First-principles data

According to PBEsol, Ta3VO10 (Pm) ((001) biaxial strain, ε = -0.8%) has a unit cell dimension a of 3.848 Å, a b-axis lattice constant of 3.760 Å, a lattice constant c of 12.79 Å, a ρ of 6.762 g cm⁻³, an average nearest-neighbor distance ⟨dNN⟩ of 1.861 Å and a smallest first-neighbour distance of tantalum of 1.871 Å.

At the GW (G0W0@PBEsol) level, BaHfO2S (P4/mmm) shows a calculated minimum direct band gap of 3.552 eV.